According to PET-MAD-S 1.6 (machine-learned potential), Mg3 S4 Se2 Zn3 (space group R3) (superlattice with a 1 + 1 repeat) has a bulk modulus B of 61 GPa.

At the MACE-MPA-0 (machine-learned potential) level, Co1 Ge2 Ni1 Si2 (space group R-3m) (superlattice with a 4 + 4 repeat) shows a bulk modulus B of 148 GPa.

At the PET-OMAD-S+D3(BJ) (machine-learned potential) level, ordered Mg0.5Zn0.5SiS3 (space group P1) (superlattice with a 1 + 1 repeat) shows a bulk modulus B of 37 GPa.

According to MACE-MPA-0 (machine-learned potential), ordered Hf0.25Zr0.25Ti0.5N (space group P2/m) (superlattice with a 2 + 2 repeat) has a bulk modulus B of 248 GPa.

At the MACE-MPA-0 (machine-learned potential) level, Au6 Mg1 Sc1 (space group P-3m1) (superlattice with a 2 + 2 repeat) shows a bulk modulus B of 109 GPa.

At the SevenNet-0 (machine-learned potential) level, Al1 Cd1 Ga1 S4 (space group P2) (superlattice with a 2 + 2 repeat) shows a bulk modulus B of 35 GPa.

At the SevenNet-0 (machine-learned potential) level, Li2MgAg (space group Pmma) (2 + 2 superlattice) shows a bulk modulus B of 32 GPa.

At the GFN1-xTB (tight binding) level, ordered AlAs0.5P0.5 (space group R3m) (superlattice with a 2 + 2 repeat) shows a bulk modulus B of 68 GPa.